Calculated properties

Q: What does MACE-MPA-0 (machine-learned potential) give for tetragonal K2TaSbO6 (P4/mmm, no. 123)?
A: The heat of formation is -2.24 eV atom⁻¹.

Task: estimate the SevenNet-l3i5+D3(BJ) (machine-learned potential) result for monoclinic SnZnO2 (P21/m, no. 11).
Answer: heat of formation -1.23 eV atom⁻¹

Q: What does DFT (PBEsol) give for orthorhombic Sr2PdAu3Ge4 (Ibam, no. 72) (Ibam chemical order, 50% hetero-pairs)?
A: The heat of formation is -0.58 eV atom⁻¹.

Task: estimate the PBE+D4 result for AgGaSSe (P3m1) (remark: doubtful: it includes the strain energy of another functional's geometry).
Answer: heat of formation -0.04 eV atom⁻¹

Task: estimate the DFT (PBE) result for tetragonal SnCd2S3 (I4/mmm, no. 139).
Answer: heat of formation -0.47 eV atom⁻¹

Q: What does r2SCAN meta-GGA give for cubic Sr2ZrLaO6 (Fm-3m, no. 225)?
A: The heat of formation is -3.08 eV atom⁻¹.

Q: What does PW91 give for trigonal ordered In0.5Ga0.5P (P3m1, no. 156)?
A: The heat of formation is -0.30 eV atom⁻¹.

Q: What does PBE+D3(BJ) give for tetragonal HgPbSe2 (P4/mmm, no. 123) (remark: doubtful: it includes the strain energy of another functional's geometry)?
A: The heat of formation is -0.32 eV atom⁻¹.